{"compound": "Sr₂RhGa₆(10-10) surface", "space_group": "P-3m1", "system": "film 10.4 angstroms in thickness", "method": "PBEsol+DMFT", "largest persistent d-electron local moment in the paramagnet [Bohr magnetons]": 0.049, "maximum short-time (τ = 0) d-shell moment [Bohr magnetons]": 1.149, "mass enhancement m*/m": 1.016}
{"compound": "MgMnP", "space_group": "P4/nmm", "system": "(100) surface, 5.6 Å film", "method": "PBEsol+DMFT", "largest persistent d-electron local moment in the paramagnet [Bohr magnetons]": 3.446, "maximum short-time (τ = 0) d-shell moment [Bohr magnetons]": 3.595}
{"compound": "HfTiIrAl₈", "space_group": "I4/mmm", "method": "PBEsol+DMFT", "largest persistent d-electron local moment in the paramagnet [Bohr magnetons]": 0.188, "maximum short-time (τ = 0) d-shell moment [Bohr magnetons]": 1.663, "mass enhancement m*/m": 1.070}
{"compound": "W₃CrCN₃", "space_group": "P3m1", "method": "PBEsol+DMFT", "largest persistent d-electron local moment in the paramagnet [Bohr magnetons]": 0.517, "maximum short-time (τ = 0) d-shell moment [Bohr magnetons]": 2.045}
{"compound": "1T-NbSe₂", "system": "Zr incorporated on the Nb sublattice (Zr_Nb), with 25% zirconium", "method": "PBEsol+DMFT", "largest persistent d-electron local moment in the paramagnet [Bohr magnetons]": 0.178, "maximum short-time (τ = 0) d-shell moment [Bohr magnetons]": 1.709}
{"compound": "Ta2NiPtSi2", "space_group": "P-4m2", "method": "PBEsol+DMFT", "largest persistent d-electron local moment in the paramagnet [Bohr magnetons]": 0.059, "maximum short-time (τ = 0) d-shell moment [Bohr magnetons]": 1.038, "mass enhancement m*/m": 1.031}
{"compound": "MnF₂", "space_group": "Pbcn", "system": "Al incorporated on the Mn sublattice (Al_Mn), 1-in-8 replacement", "method": "PBEsol+DMFT", "largest persistent d-electron local moment in the paramagnet [Bohr magnetons]": 4.929, "maximum short-time (τ = 0) d-shell moment [Bohr magnetons]": 4.936}
{"compound": "ordered K₀.₅Na₀.₅RuO₃", "space_group": "C2/c", "system": "Ba incorporated on the K sublattice (Ba_K), 1-in-4 replacement", "method": "PBEsol+DMFT", "remark": "not the ground state", "largest persistent d-electron local moment in the paramagnet [Bohr magnetons]": 0.751, "maximum short-time (τ = 0) d-shell moment [Bohr magnetons]": 1.577}
{"compound": "Y3Fe4Ga4", "space_group": "I-42m", "method": "PBEsol+DMFT", "largest persistent d-electron local moment in the paramagnet [Bohr magnetons]": 0.927, "maximum short-time (τ = 0) d-shell moment [Bohr magnetons]": 1.997}
{"compound": "Ta₂VFe(110) surface", "space_group": "P4/mmm", "system": "film 4.3 angstroms in thickness", "method": "PBEsol+DMFT", "largest persistent d-electron local moment in the paramagnet [Bohr magnetons]": 0.504, "maximum short-time (τ = 0) d-shell moment [Bohr magnetons]": 1.932, "mass enhancement m*/m": 1.262}
{"compound": "Hf₄Mn", "space_group": "I4/m", "method": "PBEsol+DMFT", "largest persistent d-electron local moment in the paramagnet [Bohr magnetons]": 0.158, "maximum short-time (τ = 0) d-shell moment [Bohr magnetons]": 1.779, "mass enhancement m*/m": 1.055}
{"compound": "NbRh₅", "system": "(100) thin film, ca. 8 Å thick, outermost niobium exchanged for hafnium", "method": "PBEsol+DMFT", "largest persistent d-electron local moment in the paramagnet [Bohr magnetons]": 0.216, "maximum short-time (τ = 0) d-shell moment [Bohr magnetons]": 1.689, "mass enhancement m*/m": 1.241}
{"compound": "NaFeSe₂O₈", "space_group": "C2/m", "method": "PBEsol+DMFT", "largest persistent d-electron local moment in the paramagnet [Bohr magnetons]": 4.704, "maximum short-time (τ = 0) d-shell moment [Bohr magnetons]": 4.732}
{"compound": "Y₄PdGa₁₂", "space_group": "Im-3m", "system": "Sc incorporated on the Y sublattice (Sc_Y), with 25% scandium", "method": "PBEsol+DMFT", "largest persistent d-electron local moment in the paramagnet [Bohr magnetons]": 0.000, "maximum short-time (τ = 0) d-shell moment [Bohr magnetons]": 0.774}
{"compound": "Co₄CuSe₈(001) surface", "space_group": "F-43m", "system": "film 4.9 angstroms in thickness", "method": "PBEsol+DMFT", "largest persistent d-electron local moment in the paramagnet [Bohr magnetons]": 0.322, "maximum short-time (τ = 0) d-shell moment [Bohr magnetons]": 1.494, "mass enhancement m*/m": 1.394}
{"compound": "HfTi₂Ga₂(100) surface", "space_group": "P4/mbm", "system": "film 3.6 angstroms in thickness", "method": "PBEsol+DMFT", "largest persistent d-electron local moment in the paramagnet [Bohr magnetons]": 0.381, "maximum short-time (τ = 0) d-shell moment [Bohr magnetons]": 1.712, "mass enhancement m*/m": 1.224}
{"compound": "CrPdAg₂", "space_group": "P4/mmm", "method": "PBEsol+DMFT", "largest persistent d-electron local moment in the paramagnet [Bohr magnetons]": 4.551, "maximum short-time (τ = 0) d-shell moment [Bohr magnetons]": 4.604}
{"compound": "CuFeSe2", "space_group": "P-42m", "system": "neutral Cu vacancy (6-fold site), 32-atom cell", "method": "PBEsol+DMFT", "largest persistent d-electron local moment in the paramagnet [Bohr magnetons]": 2.440, "maximum short-time (τ = 0) d-shell moment [Bohr magnetons]": 2.767}
{"compound": "Ni₇Sn", "space_group": "Fm-3m", "method": "PBEsol+DMFT", "largest persistent d-electron local moment in the paramagnet [Bohr magnetons]": 0.311, "maximum short-time (τ = 0) d-shell moment [Bohr magnetons]": 1.054}
{"compound": "Y5Ru2O12", "space_group": "C2/m", "method": "PBEsol+DMFT", "largest persistent d-electron local moment in the paramagnet [Bohr magnetons]": 1.853, "maximum short-time (τ = 0) d-shell moment [Bohr magnetons]": 2.258}
{"compound": "Ni₅In₃", "space_group": "Cmmm", "method": "PBEsol+DMFT", "largest persistent d-electron local moment in the paramagnet [Bohr magnetons]": 0.120, "maximum short-time (τ = 0) d-shell moment [Bohr magnetons]": 0.997, "mass enhancement m*/m": 1.481}
{"compound": "La2Ru3Fe", "space_group": "R-3m", "method": "PBEsol+DMFT", "largest persistent d-electron local moment in the paramagnet [Bohr magnetons]": 2.204, "maximum short-time (τ = 0) d-shell moment [Bohr magnetons]": 2.579}
{"compound": "CaNi4O8", "space_group": "R-3m", "system": "As substituting for Ni (site 1 of 2), 1 in 8", "method": "PBEsol+DMFT", "largest persistent d-electron local moment in the paramagnet [Bohr magnetons]": 1.781, "maximum short-time (τ = 0) d-shell moment [Bohr magnetons]": 1.846}
{"compound": "VPd₂NiGe₂(001) surface", "space_group": "P2₁/m", "system": "film 7.2 angstroms in thickness", "method": "PBEsol+DMFT", "largest persistent d-electron local moment in the paramagnet [Bohr magnetons]": 2.443, "maximum short-time (τ = 0) d-shell moment [Bohr magnetons]": 2.879}
{"compound": "MoSn₂", "space_group": "I4/mcm", "method": "PBEsol+DMFT", "largest persistent d-electron local moment in the paramagnet [Bohr magnetons]": 0.158, "maximum short-time (τ = 0) d-shell moment [Bohr magnetons]": 1.745}
{"compound": "FeRhAl₂(110) surface", "space_group": "P4/mmm", "system": "film 6.2 angstroms in thickness", "method": "PBEsol+DMFT", "largest persistent d-electron local moment in the paramagnet [Bohr magnetons]": 1.830, "maximum short-time (τ = 0) d-shell moment [Bohr magnetons]": 2.285}
{"compound": "VPt₃", "space_group": "Pm-3m", "method": "PBEsol+DMFT", "largest persistent d-electron local moment in the paramagnet [Bohr magnetons]": 1.352, "maximum short-time (τ = 0) d-shell moment [Bohr magnetons]": 2.214}
{"compound": "SrCuMnSe3", "space_group": "P21/m", "method": "PBEsol+DMFT", "largest persistent d-electron local moment in the paramagnet [Bohr magnetons]": 3.908, "maximum short-time (τ = 0) d-shell moment [Bohr magnetons]": 4.031}
{"compound": "Fe9Co2Pt", "space_group": "P4/mmm", "method": "PBEsol+DMFT", "largest persistent d-electron local moment in the paramagnet [Bohr magnetons]": 2.173, "maximum short-time (τ = 0) d-shell moment [Bohr magnetons]": 2.543}
{"compound": "NbCo₂Ga(110) surface", "space_group": "Fm-3m", "system": "film 4.2 angstroms in thickness", "method": "PBEsol+DMFT", "largest persistent d-electron local moment in the paramagnet [Bohr magnetons]": 0.200, "maximum short-time (τ = 0) d-shell moment [Bohr magnetons]": 1.749, "mass enhancement m*/m": 1.315}
{"compound": "Mg₆NiO₈", "space_group": "Fm-3m", "system": "neutral Mg self-interstitial (Mgᵢ), 30-atom simulation cell", "method": "PBEsol+DMFT", "largest persistent d-electron local moment in the paramagnet [Bohr magnetons]": 1.017, "maximum short-time (τ = 0) d-shell moment [Bohr magnetons]": 1.346}
{"compound": "Ni2AuCu", "space_group": "P4mm", "system": "(110) surface, 7.7 Å film", "method": "PBEsol+DMFT", "largest persistent d-electron local moment in the paramagnet [Bohr magnetons]": 0.659, "maximum short-time (τ = 0) d-shell moment [Bohr magnetons]": 1.031, "mass enhancement m*/m": 3.610}